trigonal Pb3SiGe4 (space group #156), +1.5% uniaxial deformation along [1-100], cell otherwise fixed / PBE+rVV10L / DOS near EF (about ±0.2 eV) 0.153 states/eV per atom
hexagonal Ni2Pd2GeSi (space group #187) / BLYP / DOS near EF (about ±0.2 eV) 0.557 states/eV per atom
cubic PdNi3 (space group #225) / revPBE / DOS near EF (about ±0.2 eV) 1.560 states/eV per atom / average Fermi velocity 2.413 10⁵ m/s / spin polarisation of the electronic states near the Fermi level -71.11 % / maximum site-projected spin moment 0.689 μ_B
CdGe2SnTe5 (space group P3m1), on the lattice of ZnGe2SnTe5 / DFT-PBE / DOS near EF (about ±0.2 eV) 0.561 states/eV per atom
hexagonal VCrS4 (space group #187) / DFT-PBEsol / DOS near EF (about ±0.2 eV) 0.474 states/eV per atom / spin polarisation of the electronic states near the Fermi level -9.51 % / maximum site-projected spin moment 0.215 μ_B
Fe5Pt3Ni2 (space group P4/mmm) / DFT-PBE / DOS near EF (about ±0.2 eV) 0.672 states/eV per atom / spin polarisation of the electronic states near the Fermi level -49.85 % / maximum site-projected spin moment 2.898 μ_B
orthorhombic V3B4 (space group #71), +2% biaxial strain in (010), no Poisson relaxation / DFT (r2SCAN) / DOS near EF (about ±0.2 eV) 0.399 states/eV per atom / elastic strain energy 15.35 meV/atom / avg. in-plane stress (+ = tension) 14.06 GPa
rhombohedral CoMoSi4 (space group #166) / DFT-PBE / DOS near EF (about ±0.2 eV) 0.423 states/eV per atom
orthorhombic HgCu4Zr4Ge (space group #65), under biaxial strain of -0.5% in the (010) plane / DFT-PBEsol / DOS near EF (about ±0.2 eV) 0.760 states/eV per atom / elastic strain energy 0.527 meV/atom / avg. in-plane stress (+ = tension) -0.996 GPa
tetragonal CeCsO2 (space group #123), +1% axial strain in the [001] direction / DFT (r2SCAN) (remark: doubtful: the run may have ended in a false, metastable or unconverged electronic or spin state) / DOS near EF (about ±0.2 eV) 0.912 states/eV per atom / average Fermi velocity 1.501 10⁵ m/s / spin polarisation of the electronic states near the Fermi level 74.37 % / maximum site-projected spin moment 0.331 μ_B
Hf3TiAl2C2 (space group P3m1), -0.75% biaxial strain in the (10-10) plane / DFT-PBEsol / DOS near EF (about ±0.2 eV) 0.318 states/eV per atom / elastic strain energy 1.937 meV/atom / avg. in-plane stress (+ = tension) -2.492 GPa
WC-type niobium(III) nitride, under biaxial strain of -1.6% in the (0001) plane / DFT-PBE / DOS near EF (about ±0.2 eV) 0.102 states/eV per atom / elastic strain energy 13.40 meV/atom / avg. in-plane stress (+ = tension) -12.38 GPa
monoclinic HfZrGe2Si2 (space group #5), using the ZrTiGe2Si2 cell parameters / DFT-PBEsol / DOS near EF (about ±0.2 eV) 0.298 states/eV per atom
Ag4In2SnSb (space group Pmm2), at 1.5 GPa / PBE+D3 / DOS near EF (about ±0.2 eV) 0.384 states/eV per atom
Hf3Zr2C4N (space group Cm), -3% biaxial strain in the (100) plane / LAK / DOS near EF (about ±0.2 eV) 0.137 states/eV per atom
ZrSi3 (space group I4/mmm) / DFT (LDA) / DOS near EF (about ±0.2 eV) 0.501 states/eV per atom
tetragonal GeBiGaTe4 (space group #119) / WC / DOS near EF (about ±0.2 eV) 0.555 states/eV per atom
trigonal NiCoMn (space group #156) / DFT-PBE / DOS near EF (about ±0.2 eV) 1.652 states/eV per atom / average Fermi velocity 1.966 10⁵ m/s / spin polarisation of the electronic states near the Fermi level 4.98 % / maximum site-projected spin moment 2.376 μ_B
TlVCSn (space group P3m1) / revTPSS / DOS near EF (about ±0.2 eV) 0.606 states/eV per atom / average Fermi velocity 2.516 10⁵ m/s
trigonal CdGe2HfO5 (space group #156), using the ZnGe2HfO5 cell parameters / DFT (LDA) / DOS near EF (about ±0.2 eV) 0.117 states/eV per atom
L12 InLa3 (space group #221) / r2SCAN+SOC / DOS near EF (about ±0.2 eV) 1.378 states/eV per atom / average Fermi velocity 2.914 10⁵ m/s
MoNbWC3 (space group P3m1) / DFT (r2SCAN) / DOS near EF (about ±0.2 eV) 0.409 states/eV per atom
rhombohedral nickel monoaluminide (space group #166), under biaxial strain of +1.6% in the (0001) plane / DFT-PBE / DOS near EF (about ±0.2 eV) 0.403 states/eV per atom / average Fermi velocity 6.398 10⁵ m/s / elastic strain energy 5.224 meV/atom / avg. in-plane stress (+ = tension) 4.045 GPa
cubic AuMn (space group #221) / DFT-PBEsol (remark: not the ground state) / DOS near EF (about ±0.2 eV) 0.608 states/eV per atom / average Fermi velocity 6.208 10⁵ m/s / spin polarisation of the electronic states near the Fermi level -48.35 % / maximum site-projected spin moment 3.729 μ_B; vs experiment: AuMn (phase not stated): ordered moment 4.6 μB (for Mn, neutron diffraction)
trigonal CrTiN2 (space group #164), P = 15 GPa / LAK (remark: doubtful) / DOS near EF (about ±0.2 eV) 0.435 states/eV per atom / average Fermi velocity 2.553 10⁵ m/s
tetragonal ZnPbSSe (space group #123) / WC / DOS near EF (about ±0.2 eV) 0.210 states/eV per atom / average Fermi velocity 7.362 10⁵ m/s
cubic AlNi2Ga (space group #225) / DFT (LDA) / DOS near EF (about ±0.2 eV) 0.402 states/eV per atom / average Fermi velocity 7.447 10⁵ m/s
rhombohedral Fe2BiTiO6 (space group #146) / DFT-PBE / DOS near EF (about ±0.2 eV) 0.736 states/eV per atom / maximum site-projected spin moment 3.557 μ_B / spin polarisation of the electronic states near the Fermi level 21.30 %
orthorhombic AuInO (space group #67), P = 6 GPa / DFT-PBE / DOS near EF (about ±0.2 eV) 0.103 states/eV per atom
Zr3Ta3C4 (space group P3m1) / DFT-PBE (remark: doubtful) / DOS near EF (about ±0.2 eV) 0.618 states/eV per atom
cubic HgPd3 (space group #221) / DFT-PBEsol / DOS near EF (about ±0.2 eV) 0.990 states/eV per atom / average Fermi velocity 3.527 10⁵ m/s / G_Hill 41.04 GPa / modulus of elasticity (Hill average) 114.2 GPa / single-crystal elastic constant C11 202.9 GPa / single-crystal elastic constant C12 161.8 GPa
tetragonal NiFe2 (space group #139), under biaxial strain of -0.8% in the (001) plane / DFT-PBE / DOS near EF (about ±0.2 eV) 0.793 states/eV per atom / average Fermi velocity 3.659 10⁵ m/s / spin polarisation of the electronic states near the Fermi level -34.03 % / maximum site-projected spin moment 2.508 μ_B / elastic strain energy 1.323 meV/atom / avg. in-plane stress (+ = tension) -2.053 GPa